Q: What does r2SCAN+rVV10 give for the reaction O-H* + HfCl4 → O-HfCl3* + HCl (first ligand exchange) on GaAs(110) fully covered by OH on the top Ga sites and H on the top As sites, one per site (1.35 nm² simulation cell)?
A: The d(H–Cl) at the TS (bond formed) is 1.43 Å, the d(Hf–O) at the TS (bond formed) is 1.98 Å, the TS bond length of the O–H bond that is cleaved is 1.40 Å, the TS bond length of the Hf–Cl bond that is cleaved is 3.42 Å and the lower-bound estimate of the transition structure's imaginary frequency is 176 cm⁻¹.

Task: estimate the r2SCAN+rVV10 result for the reaction In-O-H* + HfCl4 → In-O-HfCl3* + HCl (next cycle's ligand exchange; following O-H* + InMe3 → O-InMe2* + CH4 and then O-InMe2* + H2O → O-InMe(OH)* + CH4 and then O-InMe(OH)* + H2O → O-In(OH)2* + CH4; the grafted In is bonded to one O and one OH of the surface) on α-cristobalite SiO2(101) with 4.9 single silanols per nm² (1.63 nm² cell).
Answer: d(H–Cl) at the TS (bond formed) 1.30 Å, d(Hf–O) at the TS (bond formed) 1.94 Å, TS bond length of the O–H bond that is cleaved 2.10 Å, TS bond length of the Hf–Cl bond that is cleaved 2.89 Å and lower-bound estimate of the transition structure's imaginary frequency 110 cm⁻¹

Q: What does r2SCAN+rVV10 give for the reaction Si-H* + MoCl5 → Si-MoCl4* + HCl (ligand exchange on a hydrogen-ended surface) on Si(100)-(2×1)-H with singly H-terminated dimer atoms (1.18 nm² simulation cell)?
A: The d(H–Cl) at the TS (bond formed) is 1.58 Å, the d(Mo–Si) at the TS (bond formed) is 2.86 Å, the TS bond length of the Si–H bond that is cleaved is 1.83 Å, the TS bond length of the Mo–Cl bond that is cleaved is 2.63 Å and the lower-bound estimate of the transition structure's imaginary frequency is 467 cm⁻¹.

Q: What does r2SCAN+rVV10 give for the reaction Si-H* + ZrCl4 → Si-ZrCl3* + HCl (ligand exchange on a hydrogen-ended surface) on Si0.5Ge0.5(100)-(2×1), with one H on each dimer atom (1.22 nm² cell) (remark: one random arrangement of the alloy)?
A: The d(H–Cl) at the TS (bond formed) is 1.35 Å, the d(Zr–Si) at the TS (bond formed) is 2.76 Å, the TS bond length of the Si–H bond that is cleaved is 2.27 Å, the TS bond length of the Zr–Cl bond that is cleaved is 2.80 Å and the lower-bound estimate of the transition structure's imaginary frequency is 270 cm⁻¹.

Task: estimate the r2SCAN+rVV10 result for the reaction Cl* + H* → HCl (ligand's removal by adsorbed hydrogen; following HCl → Cl* + H*) on Ir(111) surface, no adsorbates or surface termination groups (1.02 nm² simulation cell).
Answer: d(H–Cl) at the TS (bond formed) 1.37 Å, TS bond length of the H–Ir bond that is cleaved 2.25 Å, TS bond length r(Cl–Ir), shortest of 3 bonds broken in the reaction 2.58 Å, TS bond length r(Cl–Ir), longest of 3 bonds broken in the reaction 3.93 Å and lower-bound estimate of the transition structure's imaginary frequency 188 cm⁻¹

Task: estimate the r2SCAN+rVV10 result for the reaction O-H* + HfCl4 → O-HfCl3* + HCl (first ligand exchange) on amorphous HfO2 with 6.7 OH per nm² (1.19 nm² cell) (remark: one patch of a glass that a learned potential made).
Answer: d(H–Cl) at the TS (bond formed) 1.68 Å, d(Hf–O) at the TS (bond formed) 2.08 Å, TS bond length of the O–H bond that is cleaved 1.09 Å, TS bond length of the Hf–Cl bond that is cleaved 3.38 Å and lower-bound estimate of the transition structure's imaginary frequency 64 cm⁻¹

Q: What does r2SCAN+rVV10 give for the reaction O-H* + HfCl4 → O-HfCl3* + HCl (first ligand exchange) on hydroxylated MgO(111) with 13.1 bridging OH per nm² (0.91 nm² simulation cell)?
A: The d(H–Cl) at the TS (bond formed) is 1.45 Å, the d(Hf–O) at the TS (bond formed) is 2.23 Å, the TS bond length of the O–H bond that is cleaved is 1.43 Å, the TS bond length of the Hf–Cl bond that is cleaved is 3.37 Å and the lower-bound estimate of the transition structure's imaginary frequency is 295 cm⁻¹.

Task: estimate the r2SCAN+rVV10 result for the reaction O-H* + O-SiHCl2* → (O)2SiHCl* + HCl (later ligand exchange; following O-H* + SiHCl3 → O-SiHCl2* + HCl; the grafted Si is bonded to one O of the surface) on amorphous InGaZnO4 with a surface OH concentration of 6.9 per nm² (1.16 nm² simulation cell) (remark: one patch of a glass that a learned potential made; the saddle covers only part of the step).
Answer: d(H–Cl) at the TS (bond formed) 2.31 Å, d(Si–O) at the TS (bond formed) 2.05 Å, TS bond length of the O–H bond that is cleaved 0.96 Å, TS bond length of the Si–Cl bond that is cleaved 2.13 Å and lower-bound estimate of the transition structure's imaginary frequency 37 cm⁻¹

Q: What does r2SCAN+rVV10 give for the reaction O-H* + HfCl4 → O-HfCl3* + HCl on OH-terminated amorphous Ta2O5 (4.7 OH nm⁻²) (1.27 nm² periodic slab model) (remark: one patch of a glass that a learned potential made; the slab has a lower form)?
A: The d_TS(H–Cl) of the bond formed in the reaction is 1.44 Å, the d_TS(Hf–O) of the bond formed in the reaction is 2.04 Å, the d_TS(O–H) of the bond cleaved in the reaction is 1.37 Å, the d_TS(Hf–Cl) of the bond cleaved in the reaction is 2.89 Å, the lower bound on the imaginary frequency along the reaction coordinate at the transition state is 369 cm⁻¹ and the zero-point energy correction to the transition-state energy relative to the separated reactants is -0.10 eV.

Q: What does r2SCAN+rVV10 give for the reaction O-H* + SiH2Cl2 → O-SiH2Cl* + HCl on OH-terminated amorphous Al2O3 (7.2 OH nm⁻²) (1.11 nm² periodic slab model) (remark: one patch of a glass that a learned potential made; other bonds change too; the saddle covers only part of the step; the slab has a lower form)?
A: The d_TS(H–Cl) of the bond formed in the reaction is 2.10 Å, the d_TS(Si–O) of the bond formed in the reaction is 1.71 Å, the d_TS(O–H) of the bond cleaved in the reaction is 1.00 Å, the d_TS(Si–Cl) of the bond cleaved in the reaction is 2.68 Å, the lower bound on the imaginary frequency along the reaction coordinate at the transition state is 72 cm⁻¹ and the zero-point energy correction to the transition-state energy relative to the separated reactants is 0.07 eV.

Q: What does r2SCAN+rVV10 give for the reaction O-H* + HfCl4 → O-HfCl3* + HCl (first ligand exchange) on hydroxylated anatase TiO2(001) surface with a terminal OH density of 4.7 nm⁻² (1.28 nm² simulation cell)?
A: The d(H–Cl) at the TS (bond formed) is 1.57 Å, the d(Hf–O) at the TS (bond formed) is 2.09 Å, the TS bond length of the O–H bond that is cleaved is 1.19 Å, the TS bond length of the Hf–Cl bond that is cleaved is 3.28 Å and the lower-bound estimate of the transition structure's imaginary frequency is 137 cm⁻¹.

Task: estimate the r2SCAN+rVV10 result for the reaction O-H* + InCl3 → O-InCl2* + HCl (first ligand exchange) on hydroxylated rutile-SnO2(110) carrying 4.7 terminal OH nm⁻² and 4.7 bridging OH nm⁻² (1.29 nm² simulation cell) (remark: other bonds change too; sensitive to the slab's thickness).
Answer: d(H–Cl) at the TS (bond formed) 1.42 Å, d(In–O) at the TS (bond formed) 2.13 Å, TS bond length of the O–H bond that is cleaved 1.41 Å, TS bond length of the In–Cl bond that is cleaved 2.74 Å and lower-bound estimate of the transition structure's imaginary frequency 222 cm⁻¹

Q: What does r2SCAN+rVV10 give for the reaction H(g) + Cl* → HCl(g) (abstraction by a radical) at a surface Ge atom on chlorine-covered germanium (111) surface (1.25 nm² simulation cell)?
A: The d(H–Cl) at the TS (bond formed) is 1.98 Å, the TS bond length of the Ge–Cl bond that is cleaved is 2.21 Å and the lower-bound estimate of the transition structure's imaginary frequency is 415 cm⁻¹.